Simulation summary

With HSE06, we obtain for the PdPt₂Co(112̄0) surface [R3̄m] (film thickness 5.4 Å) a density of states within about 0.2 eV of the Fermi level of 0.306 states/eV per atom, a spin polarisation near the Fermi level of -37.57 % and a largest spin moment on one atom of 2.477 μB. Calculations on the Au₄Pd₂Sr(100) surface [I4/mmm] (film thickness 7.0 Å) with PBEsol yield a work function of 4.60 eV. Calculations on CuSc₆TeSe [P6̄] with r²SCAN yield a theoretical band gap of 0.00 eV. With r²SCAN, we obtain for a neutral Si-on-Ge antisite in GeSi3 [Pmmn] (32-atom cell, Si-rich) a defect formation energy of 0.01 eV. With MACE-MPA-0 (machine-learned potential), we obtain for Zn₅ScMg₄ [P4/mmm] an elastic constant C44 of 39.87 GPa, a Poisson's ratio (Hill average) of 0.301, a longitudinal speed of sound in a polycrystal of 4.149 km/s, a transverse speed of sound in a polycrystal of 2.213 km/s and an elastic Debye temperature of 281.2 K. Calculations on Ge substituting for Al in Sc9ZrAl2 [P4/mmm] (1 in 4) with r2SCAN+D3(BJ)-ATM+SOC yield a density of states within about 0.4 eV of the Fermi level of 1.264 states/eV per atom. With PBEsol, we obtain for Co₇V [Fm3̄m] (remark: doubtful) a density of states within about 0.4 eV of the Fermi level of 1.244 states/eV per atom, a spin polarisation near the Fermi level of -33.53 % and a largest spin moment on one atom of 1.599 μB. With HISS, we obtain for Y5LuRu4Ni2 [I4/mmm] a volume of 19.1 Å³/atom. Calculations on the Cu₂RhFe(100) surface [I4̄m2] (film thickness 3.7 Å) with HSE06 yield a theoretical band gap of 0.00 eV. Calculations on the CuAuCs₂Se₂(010) surface [C2/m] (film thickness 5.4 Å) with r²SCAN yield an electron affinity of 0.49 eV. Calculations on In substituting for Zn (10-fold site) in LuZn12 [C2/m] (1 in 24) with N12 (remark: doubtful: it includes the strain energy of another functional's geometry) yield a substitution energy of 0.78 eV. With r²SCAN, we obtain for cementite-type Cr₃C a volume of 9.6 Å³/atom. Calculations on the CrTi₂HfC₄(010) surface [C2/m] (film thickness 7.7 Å) with LDA (remark: doubtful: it includes the strain energy of another functional's geometry) yield a surface energy of 3.39 J/m2. Calculations on Ga₃InSe₄ [Imm2] with HSE06+D3(BJ) yield a theoretical widest gap near the Fermi level of 1.562 eV and a theoretical gap between filled and empty levels of 1.562 eV. Calculations on FrAsH [C2/m] with PBEsol yield a lowest optical phonon at the zone centre (negative if imaginary) of 37.57 cm⁻¹. Calculations on neutral Cd on the Te site (site 2 of 4) in Cd₂STe [R3m] (cell size N_atoms = 48) with r2SCAN0 (remark: doubtful: the moment doesn't fit the electron count, so bands are partly filled on this k-mesh) yield a theoretical widest gap near the Fermi level of 0.522 eV, a theoretical gap between filled and empty levels of 0.000 eV, a net spin moment of the cell of 1.5 μB and a largest spin moment on one atom of 0.193 μB. Calculations on a two-dimensional (2D) nanosheet of platinum(IV) sulfide (PtS₂) [R3̄m] (3L) with r2SCAN+D3(BJ) yield an ionization energy of 5.97 eV. Calculations on Ni₆AuPd₅Co₂ [C2] with PET-OMat-S (machine-learned potential) yield a volume of 13.1 Å³/atom. Calculations on Ni substituting for Pt (site 1 of 5) in Pt12InSn3 [P4/mmm] (1 in 24) with r²SCAN yield a density of states within about 0.4 eV of the Fermi level of 0.433 states/eV per atom. Calculations on Ca6SnSiNF [F-43m] with r²SCAN (remark: doubtful: the cell and its end members may not have kept one structure) yield an energy of mixing from Ca6Sn2NF and Ca6Si2NF in the Fm-3m structure of 5.663 meV/atom. With PBEsol, we obtain for a neutral Te vacancy in CuSc₆Te₂ [P6̄2m] (cell size N_atoms = 27) a density of states within about 0.4 eV of the Fermi level of 1.244 states/eV per atom. Calculations on Al on the Ta site in wolframite-type scandium orthotantalate (on 1 of 4 sublattice sites) with DD-r2SCANH (remark: doubtful) yield a theoretical widest gap near the Fermi level of 3.032 eV. With r2SCAN+rVV10, we obtain for the Al₅AgNi₄(110) surface [P4/mmm] (film thickness 4.1 Å) (remark: doubtful) a density of states within about 0.2 eV of the Fermi level of 0.503 states/eV per atom. With r²SCAN, we obtain for Sc on the Fe site (next to 4 Al and 4 Fe) in triiron aluminide (Fe₃Al) [Fm3̄m] (on 1 of 24 sublattice sites) a density of states within about 0.4 eV of the Fermi level of 0.692 states/eV per atom, a spin polarisation near the Fermi level of -49.90 %, a net spin moment of the cell of 56.1 μB and a largest spin moment on one atom of 2.789 μB.